Calculated properties

reaction Rh(cod)(Cp)* → Rh(cyclo[CCHCHCHCH])(cod)* + H* on Rh(211) precovered with 7.9 O per nm², 1.78 nm² cell, cod: 1,5-cyclooctadiene by r2SCAN+rVV10//rev-vdW-DF2 (remark: the same calculation in rev-vdW-DF2 missed its lab check on clean surfaces' barriers; the surface itself rearranges; the layer rearranges into a higher form than its reference, and a lower one may exist; an adsorbate's ring lies on the surface, and has nearly left its metal; the slab's lower magnetic state isn't used) => transition-state energy relative to the adsorbed reactant 1.12 eV
rhombohedral perovskite LAO, Si_Al–V_O complex, minimum-energy configuration at every charge state by HSE06 (remark: rough, as the host's stress is far from linear; the pair may not be bound; the supercell may bias an open shell's anisotropy; not checked against measurements) => (+2/+1) charge transition level above the VBM at -1.5% hydrostatic volume change 3.670 eV, (+2/+1) charge transition level above the VBM at +1.5% hydrostatic volume change 3.739 eV, ε(+2/+1) − E_VBM at +2% biaxial (001) strain 3.685 eV, (+2/+1) charge transition level above the VBM at -1% strain under uniaxial stress along [100], most favorable defect orientation 3.615 eV, (+2/+1) charge transition level above the VBM at +1% strain under uniaxial stress along [100], most favorable defect orientation 3.668 eV
clean (010) surface of β-Ga2O3, C atom (in C2H5; bonded to 2 H and C, and to Ga of the surface) of reacted GaEt3 (split into C4H10Ga (on O) and C2H5 (on Ga)), at a coverage of 0.73/nm² by r2SCAN on r2SCAN+rVV10 geometries (remark: the surface is metastable, as it has a lower form; other products may be lower) => atoms-in-molecules (AIM) charge on C in the ground state -0.39 e, QTAIM charge of C in the presence of the core hole, including the hole's charge -1.19 e, ΔN_Bader of the adsorbate (core-hole state minus ground state, overestimates charge transfer) 0.40
surface reaction H2(ads) + I(ads) → HI(ads) + H(ads) on Mo(321) bearing 6.3 preadsorbed I per nm², 1.11 nm² surface supercell by harmonic transition-state theory on RPBE//rev-vdW-DF2 (remark: an adsorbed state may be short-lived; only an estimate, as no saddle converged) => base-10 logarithm of the per-site forward rate constant in s⁻¹ at 200 °C and unit coverages -8.7, base-10 logarithm of the per-site forward rate constant in s⁻¹ at 300 °C and unit coverages -5.7, base-10 logarithm of the per-site forward rate constant in s⁻¹ at 400 °C and unit coverages -3.6, base-10 logarithm of the per-site reverse rate constant in s⁻¹ at 300 °C and unit coverages 4.7
clean (10-10)-oriented AlN surface, surface Al atom (bonded to 3 N, and to O of the adsorbate; level with the adsorbate-free surface's top heavy atom; Al-N 1.87 to 1.90 Å, Al-adsorbate O 1.88 Å; one of 3 alike) beside intact adsorbed W(CO)6, at a coverage of 1.08/nm² by PBEsol ΔSCF on r2SCAN+rVV10 geometries (remark: its lab check passed, but had no case like this; its calibration, in a metal, may not carry over; at best metastable, as a reacted form is lower; a bond of the surface opens) => binding energy E_b of the aluminum 2p3/2 level with respect to the vacuum level of the surface without adsorbates (calibrated to one measured line) 78.74 eV
rock-salt magnesia, Sc_Mg–V_Mg complex, charge +2, spin 3/2, about C2v symmetry, nucleus: Mg with 6 O at 2.01 to 2.24 Å, 2.24 Å from the atom with the most spin, mean of 2 alike by HSE06 (remark: the isotropic part lacks core polarization) => ²⁵Mg isotropic hyperfine coupling constant 1.89 MHz, ²⁵Mg axial hyperfine parameter b (A∥ = a + 2b) -0.27 MHz
Si(100)-(2×1) with one Si–OH and one Si–H on every dimer (same-side OH ordering along the row), reaction O-H* + O-Ti(NMe2)3* → (O)2Ti(NMe2)2* + HNMe2 (later ligand exchange; following O-H* + Ti(NMe2)4 → O-Ti(NMe2)3* + HNMe2; the grafted Ti is bonded to one O of the surface), 1.18 nm² surface cell by r2SCAN+rVV10 (remark: may be largely strain) => shift in the cell's dipole toward the vacuum after the step and purge of any gaseous product, referenced to the pre-step surface -0.07 e Å
SiO2 (amorphous, surface OH: 4.1 nm⁻²), band of the bend of OH bonded to Si (the 2nd highest in wavenumber of 3 such; one mode per cell) at the reacting site before the step O-H* + SiMe3(OMe) → O-SiMe2(OMe)* + CH4, 1.5 nm² supercell by GGA-PBEsol (remark: not checked against measurements; one small patch, and a learned potential made the glass) => surface-normal component of the infrared intensity per cell 2.8 km/mol
H3PO4-induced splitting of Zr(OH)3-OZr(OH)3 (ZrO2 model cluster) at its Zr–O bond under aqueous conditions, 1 extra explicit water, etchant concentration 1 mol dm⁻³, route on which the metal binds the new group first by r2SCAN-D4/SMD//B3LYP-D4 (remark: this method missed its lab check; includes the metal's uptake of water; the metal may hold too few waters; forms with a further bridge, which can be much lower, were left out) => Gibbs free energy of association of the separated reactants into the reactant complex at 25 °C -47.0 kJ/mol, ΔG(INT1) at 25 °C relative to separated reactants (scissile bond intact, incoming non-water ligand coordinated to the metal) -88.2 kJ/mol, Gibbs free energy change from the isolated reactants to the second transition state (hydrogen transfer) at 25 °C -70.9 kJ/mol, ΔG(separated reactants → Int2) at 25 °C, with the bond still intact and a new ligand other than water on the metal -86.1 kJ/mol, free energy of the Zr–O bond-forming transition state TS3 relative to the isolated reactants at 25 °C -68.0 kJ/mol, ΔG of INT3 vs. separated reactants (bond intact, new ligand other than H2O on the metal, 25 °C) -104.2 kJ/mol
amorphous In2O3, In atom (bonded to 5 O at 2.09 to 2.23 Å) (the higher in coupling of 2 such), defect-free, quenched sample 7 by HSE06 on r2SCAN geometries (remark: such values missed their lab check, which had only other elements; a learned potential made the glass) => ¹¹⁵In NQCC (C_Q) 270 MHz
(-111) facet of monoclinic HfO2 hydroxylated to 2.3 terminal and 2.3 bridging OH sites per nm², those unreacted O-H bonds that were held in place (5 per cell) around the step O-MoO2Cl* + H2O → O-MoO2(OH)* + HCl (earlier: MoO2Cl2 binds at O-H and loses Cl as HCl), 1.3 nm² supercell by finite-field PBEsol (remark: not checked against measurements; each bond is taken as a local mode) => total integrated IR intensity of their stretching bands before the step (out-of-plane polarization) 97 km/mol
amorphous Si40O70 cell representing SiOₓ at x = 1.75, reaction Si-O + HBr → Si-Br + H-O of one molecule with one Si-O bond, pre-reaction complex at a representative 1.62 Å Si–O bond, attacked Si coordinated by 4 O, leaving O by 2 Si at 127° to that bond by r2SCAN+rVV10 (remark: the glass is a bond-switching model) => net Bader charge of the silicon atom under attack 3.26 e, AIM charge on the departing oxygen atom -1.64 e, Bader charge of the bromine from the molecule -0.15 e, QTAIM charge of the transferred H atom 0.17 e
corundum (aluminum oxide), C_O–H_i complex, μ_tot(q = +2) = 1 μB, μ_tot(q = +1) = 0 μB, q = +2 in a metastable atomic configuration by r2SCAN + one-dimensional multiphonon theory with HSE06 coupling (remark: one charge is never the lowest (negative U); such values missed their lab check badly, and real capture can be far faster) => direct nonradiative multiphonon hole capture cross section at T = 300 K, initial charge state +1 1.3e-18 cm²
interstitial O near the interface of amorphous SiO2 on amorphous InGaZnO4 (model 2), 6.3 Å into the amorphous InGaZnO4 from interface 2, bonded to 1 Ga + 1 In + 1 Zn at charge +2, bonded to 1 Ga + 1 In + 1 Zn at charge -2 by r²SCAN (remark: one site in one model; a metastable level in HSE06; the glass itself may hold the carrier; the defect moves or rebonds away from this site; not converged with the cell's size; its depth differs with its charge; the same calculation in HSE06 missed its lab check) => -1/-2 trap level above the valence band edge of amorphous InGaZnO4 0.77 eV
reaction Al(CH3CH(CH2)CH3)2(CH3)* → Al(CH3CH(CH2)CH3)(CH3)* + CH3CH(CH2)CH3* on Al-terminated D023-ZrAl3(110) by RPBE//rev-vdW-DF2 (remark: this method puts whole depositions too far uphill) => reaction energy relative to isolated adsorbed species, without coadsorbate interactions -0.33 eV
4H-silicon carbide [P63mc], Ir_i, 4H polytype, charge 0, spin 1/2, about C1 symmetry, nucleus: Ir with 3 C at 1.93 to 2.15 Å and 5 Si at 2.14 to 2.60 Å, part of the defect, 1.93 Å from the atom with the most spin by PBEsol on HSE06 geometries (remark: transition-metal guests' couplings missed their lab check; much of the isotropic part may be the PAW potential's error; the PAW potential made test molecules' isotropic parts too large; the orbital term is left out, and may be large; the isotropic part lacks core polarization) => A_iso(¹⁹³Ir) -25.5 MHz